crystal, case, functional, remark, result
amorphous SiO2 surface bearing 4.1 OH groups per nm², "reaction Ru(tmm)(CO)3 → Ru(tmm)(CO)2* + CO (Ru(tmm)(CO)3 = tricarbonyl(trimethylenemethane)ruthenium) at a full inhibitor layer of (dimethylamino)dimethyl(3,3,3-trifluoropropyl)silane (bound by SiMe2(C2H4CF3)(NMe2) + H* → SiC5H10F3* + C2H7N; 2.1 per nm²), less one molecule per cell,, slab cell with a surface area of 1.45 nm²", ωB97M-V//r²SCAN+rVV10, not checked against measurements; one patch of a glass that a learned potential made; the slab has a lower form, "ETS − E(separated reactants) 0.92 eV; activation energy from the adsorbed state 1.67 eV; increase in TS energy caused by the inhibitor, relative to the uninhibited surface, each at its best site 0.08 eV; reaction energy with the products still adsorbed, referenced to the separated reactants 0.62 eV; reaction energy to the fully separated products, referenced to the separated reactants 0.72 eV"
(2×1)-reconstructed Si0.5Ge0.5(100) with each dimer atom capped by one Cl, "reaction Cl* + PH2(tBu) → PH(tBu)* + HCl (PH2(tBu) = (tert-butyl)phosphine), slab cell with a surface area of 1.22 nm²", ωB97M-V//r²SCAN+rVV10, r2SCAN+rVV10 missed its lab check on barriers; one random arrangement of the alloy, ETS − E(separated reactants) 0.29 eV; maximum activation energy from any minimum along the reaction path 0.73 eV
bare Ru(0001), "reaction [C4H9S]* + Si(OH)(OtBu)3 → OH* + [C4H9S]Si(OtBu)3 (Si(OH)(OtBu)3 = tris(tert-butoxy)(hydroxy)silane) at a full inhibitor layer of butanethiol (bound by BuSH → C4H9S* + ½ H2; 5.7 per nm²), less one molecule per cell,, 1.57 nm² cell", rev-vdW-DF2//r²SCAN+rVV10, "not checked against measurements; a surface atom is drawn up, over an unknown barrier; an inhibitor lifts off the surface, over an unknown barrier; from a constrained structure, not a true saddle", ETS − E(separated reactants) 6.91 eV; activation energy from the adsorbed state 7.57 eV
bare TiN(100), "reaction ZrCp(NMe2)3 → Zr(C5H5)(NMe2)2* + NMe2* (ZrCp(NMe2)3 = (cyclopentadienyl)tris(dimethylamido)zirconium), 1.16 nm² cell", RPBE//r²SCAN+rVV10, not checked against measurements, "reaction energy with the products still adsorbed, referenced to the separated reactants 0.84 eV"
amorphous HfO2 surface bearing 6.7 OH groups per nm², "reaction O-H* + InCp → O-In* + CpH (InCp = (cyclopentadienyl)indium) at a full inhibitor layer of (dimethylamino)trimethylsilane (bound by SiMe3(NMe2) + H* → SiC3H9* + C2H7N; 2.5 per nm²), 10 Pa gas pressure, 1.19 nm² cell", transition-state theory on HSE06-D3(BJ)//r²SCAN+rVV10, not checked against measurements; one patch of a glass that a learned potential made; with estimated vibrations, "kB T² d ln k/dT for the reaction from the adsorbed state at 250 °C 1.03 eV; lg(k/s⁻¹) for the reaction starting from the adsorbed state, 250 °C 2.6; log10 of the reverse rate constant in s⁻¹ at 250 °C 4.5; Ea,des of the gaseous product at 250 °C (Arrhenius) 0.46 eV; log10 k in s⁻¹ for the product desorption step at 250 °C 11.5; lg of the reactive collision probability at the surface at 250 °C -7.3"
clean (110) surface of tungsten, "reaction C8H18O3P* + H2O → OctPO3H2 + OH* at a full inhibitor layer of octylphosphonic acid (bound by OctPO3H2 → PC8H18O3* + ½ H2; 5.4 per nm²), 10 Pa gas pressure, 1.48 nm² cell", transition-state theory on optB88-vdW//r²SCAN+rVV10, r2SCAN+rVV10 missed its lab check on layers' densities and losses; with estimated vibrations, "lg(k/s⁻¹) for the reaction starting from the adsorbed state, 250 °C 8.9"
amorphous Al2O3 surface bearing 7.2 OH groups per nm², "reaction O-[C4H12NSi]* + MoO2(acac)2 → O-MoO(acac)2(O[C4H12NSi])* (MoO2(acac)2 = bis(acetylacetonato)dioxomolybdenum) at a full inhibitor layer of bis(dimethylamino)dimethylsilane (bound by SiMe2(NMe2)2 + H* → SiC4H12N* + C2H7N; 1.8 per nm²), 10 Pa gas pressure, 1.11 nm² cell", transition-state theory on r²SCAN+rVV10, not checked against measurements; crowded by its periodic images; one patch of a glass that a learned potential made; the slab has a lower form; with estimated vibrations, "log10(r_net / s⁻¹) per site at 150 °C, competing reactions neglected -25.9; log10(r_net / s⁻¹) per site at 250 °C, competing reactions neglected -21.9; log10(r_net / s⁻¹) per site at 350 °C, competing reactions neglected -19.1"
bare c-TaN(100) (distorted), "full inhibitor layer of bis(dimethylamino)dimethylsilane (bound by SiMe2(NMe2)2 → SiC4H12N* + C2H6N*), 1.54 nm² surface unit cell, packing density 1.3 molecules/nm²", r²SCAN+rVV10, its electronic state is in doubt, "average length of the Si–N bonds anchoring the molecules to the surface 1.73 Å; average length of the N–Ta bonds anchoring the molecules to the surface 2.40 Å; mean Bader charge of the largest adsorbed fragment of a molecule 0.76 e; supercell dipole moment change from the uninhibited surface, positive when the positive end points to the vacuum 0.99 e Å"
Mo(110) + (2×1)-O(3-fold hollow) at θ = 1/2, "reaction Hf(NEtMe)4 → C12H31HfN4* + H* (by C-H scission, on the surface's metal atoms; Hf(NEtMe)4 = tetrakis(ethylmethylamido)hafnium), slab cell with a surface area of 1.12 nm²", rev-vdW-DF2//r²SCAN+rVV10, not checked against measurements; other bonds change too, "reaction energy with the products still adsorbed, referenced to the separated reactants -2.33 eV"
clean (111) surface of platinum, "reaction [C4H9S]* + MoCl5 → Cl* + [C4H9S]MoCl4 at a full inhibitor layer of butanethiol (bound by BuSH → C4H9S* + ½ H2; 5.4 per nm²), 10 Pa gas pressure, 1.67 nm² cell", transition-state theory on optB88-vdW//r²SCAN+rVV10, not checked against measurements; each molecule is taken to wait as the bound ion; its electronic state is in doubt; the separated products may be too high; with estimated vibrations, "Ea,des of the gaseous product at 400 °C (Arrhenius) 1.39 eV; log10 k in s⁻¹ for the product desorption step at 400 °C 9.6"
amorphous MoO3 with 4.1 OH per nm² (a model of molybdenum's native oxide), "bis(ethylcyclopentadienyl)ruthenium adsorbed on a full inhibitor layer of pyridine (bound by pyridine → C5H4N* + H*; 2.0 per nm²), 1.46 nm² cell", rev-vdW-DF2//r²SCAN+rVV10, not checked against measurements; a structure isn't fully relaxed; one patch of a glass that a learned potential made, E_ads of the molecule (negative = bound) -0.97 eV
clean (111) surface of copper, "reaction RuO4 → RuO3* + O* at a full inhibitor layer of octylphosphonic acid (bound by OctPO3H2 → PC8H18O3* + ½ H2; 5.4 per nm²), 10 Pa gas pressure, 1.48 nm² cell", transition-state theory on rev-vdW-DF2//r²SCAN+rVV10, "not checked against measurements; a higher saddle may lie on the way; the inhibitors move aside, over an unknown barrier; with estimated vibrations", "lg(k/s⁻¹) for the reaction starting from the adsorbed state, 250 °C -10.6"